Calculated properties

LDA run on InAlS3 (space group R-3, #148), cadmium substitutional on indium (CdIn), x_Cd = 12.5% (remark: doubtful) finished: net magnetic moment of the simulation cell (spin only) = 0.000 μB, maximum site-projected spin moment = 0.000 μB
PBE run on ordered Mg0.5Zn0.5O (space group R-3m, #166), neutral missing magnesium atom (VMg), 28 atoms/cell finished: net magnetic moment of the simulation cell (spin only) = 2 μB, maximum site-projected spin moment = 0.206 μB
r2SCAN run on 2H-carborundum (space group P6_3mc, #186), antimony substitutional on silicon (SbSi), biaxial ε∥ = -0.75% on (0001), 25% Sb finished: net magnetic moment of the simulation cell (spin only) = 1 μB, maximum site-projected spin moment = 0.358 μB
optB88-vdW run on ordered WS1.5Se0.5 (space group R3m, #160), neutral missing tungsten atom (VW) (next to 3 S and 3 Se), 24 atoms/cell (remark: doubtful: the moment doesn't fit the electron count, so bands are partly filled on this k-mesh) finished: net magnetic moment of the simulation cell (spin only) = 1.243 μB, maximum site-projected spin moment = 0.202 μB
revPBE run on InGaP2 (space group P3m1), neutral P vacancy (next to 3 Ga and 1 In), 36-atom cell (remark: doubtful) finished: net magnetic moment of the simulation cell (spin only) = 0.250 μB, maximum site-projected spin moment = 0.018 μB
LDA run on Be3CdO4 (space group Pm, #6), silver substitutional on cadmium (AgCd), 1 of 4 replaced finished: net magnetic moment of the simulation cell (spin only) = 1 μB, maximum site-projected spin moment = 0.299 μB
PBEsol run on Ga2Al6SiN7 (space group Pm), far pair (remark: doubtful: the moment doesn't fit the electron count, so bands are partly filled on this k-mesh) finished: net magnetic moment of the simulation cell (spin only) = 0.737 μB, maximum site-projected spin moment = 0.074 μB
HSE06 run on wurtzite aluminium arsenide, germanium substitutional on aluminum (GeAl), 1 of 18 replaced (remark: doubtful) finished: net magnetic moment of the simulation cell (spin only) = 1 μB
PBE run on high-temperature clinopyroxene LiCrSi2O6, neutral missing silicon atom (VSi), 40 atoms/cell finished: net magnetic moment of the simulation cell (spin only) = 8 μB, maximum site-projected spin moment = 2.161 μB
r2SCAN run on CsCl-type BeCo, aluminum substitutional on beryllium (AlBe), 1 of 16 replaced (remark: doubtful) finished: net magnetic moment of the simulation cell (spin only) = 4.886 μB
HSE06 run on K3TaNb2O9 (space group Amm2, #38), neutral hydrogen interstitial (H_{i}), 30 atoms/cell (remark: doubtful) finished: net magnetic moment of the simulation cell (spin only) = 0.250 μB, maximum site-projected spin moment = 0.053 μB
PBEsol run on ordered Sn0.5Si0.5O2 (space group Cmmm, #65), bismuth substitutional on tin (BiSn), 1 of 4 replaced (remark: doubtful) finished: net magnetic moment of the simulation cell (spin only) = 0.251 μB, maximum site-projected spin moment = 0.057 μB
PBE run on ordered Mg0.5Zn0.5GeO3 (space group R3, #146), silver substitutional on magnesium (AgMg), 1 of 4 replaced finished: net magnetic moment of the simulation cell (spin only) = 1 μB, maximum site-projected spin moment = 0.426 μB
r²SCAN+rVV10 run on ordered In0.5Ga0.5S0.125Se0.875 (space group P3m1, #156), zinc substitutional on indium (ZnIn) (site 2 of 4), x_Zn = 25% (remark: doubtful) finished: net magnetic moment of the simulation cell (spin only) = 0.172 μB, maximum site-projected spin moment = 0.040 μB
PBEsol run on ordered LiTa0.5Nb0.5O3 (space group R3, #146), neutral missing lithium atom (VLi) (site 1 of 2), 40 atoms/cell finished: net magnetic moment of the simulation cell (spin only) = 1 μB, maximum site-projected spin moment = 0.087 μB
LDA run on Ba2Sr2MoRuO8 (space group Amm2, #38), neutral missing barium atom (VBa) (site 1 of 2), 28 atoms/cell finished: net magnetic moment of the simulation cell (spin only) = 1.937 μB, maximum site-projected spin moment = 0.780 μB
PBE run on ordered CdS0.5Se0.5 (space group P3m1, #156), arsenic substitutional on sulfur (AsS), 1 of 9 replaced (remark: doubtful) finished: net magnetic moment of the simulation cell (spin only) = 0.240 μB, maximum site-projected spin moment = 0.045 μB
PBE run on RbLi2H3 (space group P-3m1), Mg substituting for Li, 12.5% Mg (remark: doubtful) finished: net magnetic moment of the simulation cell (spin only) = 0.212 μB, maximum site-projected spin moment = 0.010 μB
r2SCAN run on Ba2RuNbO6 (space group P4/mmm), N substituting for O (next to 2 Nb), 8.33% N (remark: doubtful) finished: net magnetic moment of the simulation cell (spin only) = 3.067 μB, maximum site-projected spin moment = 1.113 μB
PBEsol run on silver chromium disulfide (space group R3m, #160), neutral silver on the sulfur site (AgS) (6-fold site), 28 atoms/cell (remark: doubtful: the moment doesn't fit the electron count, so bands are partly filled on this k-mesh) finished: net magnetic moment of the simulation cell (spin only) = 20.66 μB, maximum site-projected spin moment = 2.613 μB
rev-vdW-DF2 run on In3GaTe2Se2 (space group P3m1), Bi substituting for Te (site 1 of 2), 1 in 8 (remark: doubtful: the moment doesn't fit the electron count, so bands are partly filled on this k-mesh) finished: net magnetic moment of the simulation cell (spin only) = 0.556 μB, maximum site-projected spin moment = 0.147 μB
PBEsol run on ordered WS0.5Se1.5 (space group P3m1, #156), neutral missing tungsten atom (VW) (next to 6 Se), 24 atoms/cell (remark: doubtful: the moment doesn't fit the electron count, so bands are partly filled on this k-mesh) finished: net magnetic moment of the simulation cell (spin only) = 0.750 μB, maximum site-projected spin moment = 0.086 μB
PBE run on ordered Si0.5Ge0.375Sn0.125 (space group Pm, #6), neutral silicon self-interstitial (Si_{i}), (100) biaxial strain ε = +0.75% (indexed on the ordered crystal's axes), 32 atoms per cell finished: net magnetic moment of the simulation cell (spin only) = 0.032 μB, maximum site-projected spin moment = 0.004 μB
WC run on antifluorite disodium selenide, strontium substitutional on sodium (SrNa), 1 of 32 replaced (remark: doubtful: a missing or small moment may come from starting with too little spin, or none) finished: net magnetic moment of the simulation cell (spin only) = 0.000 μB, maximum site-projected spin moment = 0.000 μB
PBEsol run on ordered Ge1.5Si1.5N4 (space group Pm, #6), aluminum substitutional on silicon (AlSi) (site 1 of 3), 1 of 6 replaced (remark: doubtful) finished: net magnetic moment of the simulation cell (spin only) = 0.020 μB, maximum site-projected spin moment = 0.003 μB
HSE06+D4 run on In6AlAs7 (space group I-4m2, #119), neutral missing arsenic atom (VAs) (site 2 of 4), 28 atoms/cell (remark: doubtful) finished: net magnetic moment of the simulation cell (spin only) = 0.228 μB, maximum site-projected spin moment = 0.019 μB
PBEsol run on CdTe (space group P3m1), neutral Cd vacancy, 36-atom cell (remark: doubtful) finished: net magnetic moment of the simulation cell (spin only) = 0.454 μB, maximum site-projected spin moment = 0.037 μB
LDA run on Al2B3N5 (space group R3m, #160), neutral missing aluminum atom (VAl) (site 1 of 2), 40 atoms/cell (remark: doubtful: the moment doesn't fit the electron count, so bands are partly filled on this k-mesh) finished: net magnetic moment of the simulation cell (spin only) = 1.278 μB, maximum site-projected spin moment = 0.383 μB
PW91 run on In4NP2As (space group R3m), neutral In vacancy (next to 1 N), 32-atom cell (remark: doubtful) finished: net magnetic moment of the simulation cell (spin only) = 1 μB
PBEsol run on TiSnS4 (space group P-3m1, #164), neutral missing sulfur atom (VS) (next to 3 Ti), 24 atoms/cell (remark: doubtful: the moment doesn't fit the electron count, so bands are partly filled on this k-mesh) finished: net magnetic moment of the simulation cell (spin only) = 1.879 μB, maximum site-projected spin moment = 0.544 μB
HSE06 run on c-boron monoarsenide, neutral missing boron atom (VB), 54 atoms/cell (remark: doubtful) finished: net magnetic moment of the simulation cell (spin only) = 3 μB
WC run on Si2GeN4 (space group P21/m), neutral N vacancy (site 2 of 4), 28-atom cell (remark: doubtful) finished: net magnetic moment of the simulation cell (spin only) = 0.394 μB, maximum site-projected spin moment = 0.043 μB